First-principles data

| Formula | Case | Method | Remark | Activation barrier (from the adsorbed state) [eV] | Transition-state energy (relative to the separated reactants) [eV] | Reverse barrier (from the adsorbed products) [eV] | Overall barrier (largest rise from any state to a later one, desorption included) [eV] |
|---|---|---|---|---|---|---|---|
| (0001) face of alpha-quartz SiO2 bearing 9.7 geminal silanols per square nanometer | etch step (*O)2SiF(OH) + HF(g) + H2O(g) → (*O)2SiF2 + H2O(g) + H2O(g) (HF replacing OH, with H2O as the proton's relay), 1.44 nm² cell | RPBE//r2SCAN+rVV10 | r2SCAN+rVV10 missed its lab check on barriers | 1.22 | 0.69 | 1.18 | 1.22 |